Simulation summary

With HSE06 ΔSCF on r2SCAN+rVV10 geometries, we obtain for a C atom (bonded to 2 H, N and C; C-N 1.48 Å, C-C 1.52 Å) of intact adsorbed Hf(NEtMe)4 on fluorinated (-111) surface of monoclinic HfO2 with 18.3 F atoms per nm² (adsorbed at an areal density of 0.76/nm²) (remark: its lab check passed, but had no case like this; the surface is metastable, as it has a lower form; a bond of the surface opens) a core-level C 1s binding energy (from the vacuum level of the adsorbate-free surface, calibrated to one measured line) of 292.52 eV.

Calculations on Al on Ga's site next to a vacancy of O in β-Ga2O3 (space group C2/m) (on the O site with 3 Ga neighbours at a mean 1.91 Å and the Ga site with 6 O neighbours at a mean 2.00 Å, net spin 1 μB at charge +1 and 0 μB at charge 0, in a metastable form at charge 0) with HSE06 (remark: one charge is never the lowest (negative U); the pair isn't bound at some charges; the host also self-traps holes; such values missed their lab check) yield an emission width at 0 K (hole capture at charge 0) of 0.52 eV.

Calculations on a cobalt-for-aluminum substitution in rhombohedral AlLaO3 (spin state with total moment 0 μB for defect charge 0 and 1 μB for defect charge -1, metastable form of the defect at charge -1) with DD-r2SCAN (remark: a lower electronic state was found; a real capture probably passes through an excited state; such barriers missed their lab check, and real ones can be far lower) yield a Marcus capture barrier (electron capture at charge 0) of 0.33 eV, a classical capture barrier from the configuration-coordinate curves (hole capture at charge -1) of 0.86 eV and a Marcus capture barrier (hole capture at charge -1) of 0.71 eV.

Calculations on the Si–H bond-breaking reaction of Si(SiH3)(SnH3)(OH)–H, a cluster model for SiGeSn, with HF2⁻(aq) (plus 3 explicit H2O, etchant conc. 1 M, proceeding associatively) with ωB97M-V/SMD//B3LYP-D4 (remark: this method missed its lab check) yield an electronic energy of the reactant complex relative to the separated reactants of -44.1 kJ/mol, an electronic energy of the first transition state relative to the separated reactants (Si-F forms) of -10.4 kJ/mol, an electronic energy of the intermediate relative to the separated reactants (adduct) of -40.7 kJ/mol, an electronic energy of the second transition state relative to the separated reactants (Si-H breaks and H transfer) of -2.6 kJ/mol and an electronic energy of the product complex relative to the separated reactants of -100.8 kJ/mol.

With HSE06, we obtain for a technetium-for-titanium substitution in rutile (O2Ti) (spin-polarized, total moment 2 μB at charge state +1 and 3 μB at charge state 0) (remark: depends on the cell's size) a mass-weighted displacement ΔQ between the charge states (+1/0) of 3.20 amu^½ Å and a largest displacement of an atom between the charge states (+1/0) of 0.16 Å.

With r2SCAN-D4/SMD//B3LYP-D4 with 12 explicit outer waters, we obtain for the aqueous complexation reaction [Co(NH2OH)2(H2O)4]2+ + NH2OH = [Co(NH2OH)3(H2O)3]2+ + H2O (ligand, in any protonation state: hydroxylamine) (remark: the same calculation in ωB97M-V/SMD missed its lab check; the method's mean absolute error on like measurements is 2.9 log units) a log10 of the binding constant at 25 °C of 3.1.

Calculations on the gas-phase ligand exchange Ir(cod)Cp + AlH3 → IrH(cod) + AlH2Cp (cod: 1,5-cyclooctadiene) with PW6B95-D3(BJ)//ωB97X-D3(BJ) (remark: not checked against measurements) yield a reaction enthalpy at 298 K of 135.9 kJ/mol.

With HSE06, we obtain for the hydrogen interstitial in cubic AsB (spin state with total moment 1 μB for defect charge 0 and 0 μB for defect charge -1, metastable form of the defect at charge 0) (remark: from an extrapolated curve; such barriers missed their lab check, and real ones can be far lower) a classical capture barrier from the configuration-coordinate curves (electron capture at charge 0) of 0.88 eV.